First-principles data

## Re (P63/mmc), Be on Re's site
RPBE on r2SCAN geometries results
remark: not checked against measurements
solution energy of Be relative to bulk Be: 0.67 eV

## titanium diboride (P6/mmm), Pt atom occupying a B lattice site (Pt_B)
RPBE on r2SCAN geometries results
remark: not checked against measurements; may not be converged with the cell's size
defect formation energy of dissolved Pt, chemical potentials fixed by bulk Pt and bulk B: 5.33 eV

## tantalum hemicarbide (P-3m1), Y atom occupying a Ta lattice site (Y_Ta)
optB86b-vdW on r2SCAN geometries results
remark: not checked against measurements
defect formation energy of dissolved Y, chemical potentials fixed by bulk Y and bulk Ta: 1.92 eV

## a-As2Se3, one HF molecule, at the minimum-energy site of one simulation cell, centre 2.92 Å from the closest atom of the guest-free glass, closest contact H···Se = 2.23 Å
r2SCAN+rVV10 results
remark: not checked against measurements; a learned potential made the glass
ΔE_sol (free gas → dissolved state, negative if exothermic): -0.53 eV
solution-energy zero-point correction ΔE_ZPE: 0.04 eV